compound & space group & case & method & remark & result \\
\hline
tetragonal (P42/nmc) HfO2 with La on 6.25% of the cation sites and compensating vacancies on 1.56% of the O sites & - & clamped to the polar phase's (111) plane at 0% biaxial strain, in its own lowest orientation, one quasi-random Hf30La2O63 cell & DFT (LDA) & the same calculation in r2SCAN+rVV10 missed its lab check; the tetragonal cell is distorted, and is tetragonal only on average & relative energy with respect to the ferroelectric Pca2_1 film 20.9 meV per formula unit \\
amorphous GaZnO_x (Ga/Zn = 5/1) & - & Ga atom (bonded to 4 O; 2.15 Å from the defect) at an O vacancy (charge +2; the missing O was bonded to 2 Ga and 1 Zn; nearest metals Ga at 2.1 Å, Ga at 2.5 Å, Zn at 2.6 Å, Ga at 2.9 Å and Ga at 3.3 Å) & DFT-r2SCAN & such values missed their lab check; a learned potential made the glass; includes a lasting rearrangement of the glass & ⁷¹Ga quadrupole coupling C_Q (eQV_zz/h) -8.1 MHz; asymmetry η_Q of the quadrupole coupling tensor 0.81 \\
TiAl & P4/mmm, #123 & L10 structure, in shear on (001) along [100], other stresses relaxed & DFT-r2SCAN & run without spin, though a magnetic state lies lower at the highest stress; past the first instability in r2SCAN & shortest Ti–Al bond length at peak stress among bonds present in the unstrained crystal 2.7 Å; maximum Ti–Al bond length at peak stress (bonds as defined in the unstrained crystal) 3.29 Å; smallest titanium–titanium separation at maximum stress between atoms that were neighbours at zero strain 2.77 Å; longest Ti–Ti bond length at peak stress (bonds as defined in the unstrained crystal) 2.77 Å; smallest aluminum–aluminum separation at maximum stress between atoms that were neighbours at zero strain 2.77 Å; longest Al–Al bond length at peak stress (bonds as defined in the unstrained crystal) 2.77 Å \\
bare Pt(111) & - & Cl atom (bonded to 3 Pt of the surface) of the adsorbed product of the step AlCl3 → AlCl2* + Cl*, coverage 0.94 per nm² & RPBE ΔSCF on r²SCAN+rVV10 geometries & not checked against measurements; the program warned about the relaxation's electronic state; the product may have lower forms & BE(Cl 2p3/2) + Φ(adsorbate-free surface) − BE(Cl 2p3/2, Cl bonded to Al in AlCl3 gas) -2.27 eV \\
PtAl2 & Fm-3m, #225 & Os diffusing by the vacancy mechanism, on Al's site, paired with a vacancy of Al & optB86b-vdW on r²SCAN geometries & the same calculation in r2SCAN missed its lab check & activation energy for diffusion with a frozen-in vacancy concentration 1.54 eV \\
Si(001) with a nitrided SiO2 layer & - & Si dangling bond (backed by three Si, a centre of the Pb family) near the interface, 1.0 Å into the Si from interface 1, total charge 0, reaction: Si• + H2 → Si-H + H & HISS & one path at one site in one model; the same calculation in HSE06 missed its lab check & ΔE_rxn (separated reactants → separated products) 1.25 eV \\
BN & P63mc & wurtzite structure, in shear on (0001) along [1-100], other stresses relaxed & DFT-PBEsol & the same calculation in r2SCAN missed its lab check; in r2SCAN an instability sets in before the peak; the crystal gives way abruptly & theoretical strength in shear τ_th (first local maximum of the Cauchy stress) 71.3 GPa \\
zinc-blende ZnS & F-43m, #216 & Cl_S-H_i complex, charge 0, atom: Cl with 4 Zn at 2.36 to 2.79 Å, part of the defect & r²SCAN ΔSCF & such values missed their lab check, which had only other elements & Cl 2p BE shift referenced to the chlorine-on-sulfur defect with charge +1 -1.09 eV; initial-state term of ΔE_B(Cl 2p) (reference: Cl on the S site, defect charge +1) -1.18 eV; core-hole screening contribution to the Cl 2p binding-energy shift with respect to substitutional Cl_S with charge +1 0.09 eV \\
cubic diamond (C) & - & Mn_i center, charge +1 & r²SCAN + T-matrix & not checked against measurements; rough, as a distortion around the defect is nearly unstable & frequency of the lowest phonon-scattering resonance, sharp or broad, determined from scattering phase shifts 5.8 THz \\
fluorinated monoclinic HfO2(-111), with 18.3 F per nm², after adding 6.1 HF per nm² & - & one impact of a neutral 50 eV Ar atom, incident along the normal, on a line that passes 1.12 Å from H 2.2 Å below the top and 0.58 Å from O 2.9 Å below the top, slab at 0 K, at the moment of the greatest force on the projectile & r²SCAN molecular dynamics & the total energy wasn't well conserved; one trajectory, not a mean & E_kin,proj 6.25 eV \\
H2O2-mediated Hf–O bond scission in the HfO2 model cluster HfF3-OHf(OH)3 in water without cleavage of the etchant's O–O bond & - & 3 further explicit waters, etchant at 1 mol/L, an alternative to the lowest path found, a path on which the metal first binds the new group & ωB97M-V/C-PCM//B3LYP-D4 & this method missed its lab check; the metal has fewer neighbors than in many solids, so may react far more easily than its film; the metal may hold too few waters; ωB97M-V's barriers on metals are below measured ones; forms with a further bridge, which can be much lower, were left out & Gibbs energy of activation at 25 °C taken as the largest increase from the reactants or any preceding minimum 64.4 kJ/mol \\
4H-SiC & - & Mg_Si-Sc_Si complex, in its lowest form at each charge & DD-r²SCAN & the spin is unsure; not checked against measurements & relaxation volume ΔV_rel of the +1 charge state, Fermi energy at the valence band edge 16.8 Å^3; ΔV_rel (q = +1, E_F = E_C) 17.3 Å^3; slope of defect formation energy vs. (001) biaxial tensile strain, charge state +1, Fermi level at VBM -554 meV/%; dE_f/dε for uniaxial stress ∥ [100] (ε > 0 in tension, q = +1, E_F = E_VBM, min. over orientations) -224 meV/%; upper limit over orientations of the formation energy vs. tensile strain slope, uniaxial stress along [100], charge +1, Fermi energy at the valence band edge -220 meV/% \\
bare Ge(100), with buckled dimers (p(2×2)) & - & reaction Ta(NMe2)5 → Ta(NMe2)4* + NMe2* (dissociative adsorption), 1.28 nm² cell & r²SCAN+rVV10 & not checked against measurements & adsorption energy prior to reaction, negative for binding -1.38 eV; overall reaction energy, from the separated reactants to the product -1.91 eV; E_rxn at the most stable site found (product vs. separated reactants) -2.11 eV \\
silver (111) surface, bare before adsorption, with 20.8 × 10¹⁴ F atoms/cm² adsorbed & - & 0.86 nm² cell & rev-vdW-DF2//r²SCAN+rVV10 & a rebuilt layer, which a real surface needn't reach; r2SCAN+rVV10 missed its lab check on level shifts & vacuum level relative to the Fermi level 7.11 eV; Δφ vs. the unmodified surface 2.37 eV \\
amorphous Ga-Zn oxide (Ga:Zn = 2:1) & - & Ga atom (bonded to 4 O; 3.51 Å from the defect) at interstitial H (charge -1; as H on metal; nearest metals Zn at 1.6 Å, Zn at 1.7 Å, Zn at 2.8 Å, Ga at 3.0 Å and Zn at 3.1 Å) & DFT-r2SCAN & such values missed their lab check; a learned potential made the glass; usually not the lowest form at this charge & ⁷¹Ga quadrupole coupling C_Q (eQV_zz/h) 14.3 MHz; asymmetry η_Q of the quadrupole coupling tensor 0.75 \\
fluorinated β-Ga2O3(010) with 2.9 terminal and 8.7 bridging F per nm² & - & etch step HCl(g) → Cl (on 1 Ga) + H (on 1 O) (HCl splitting its H-Cl bond, starting over Ga and O), 1.37 nm² cell & r²SCAN+rVV10 & the surface is metastable, as it has a lower form; charges from the smooth valence density & Σq_Bader (gas-derived atoms, TS) 0.02 e; sum of the Bader charges of the atoms from the gas phase (products adsorbed) 0.10 e \\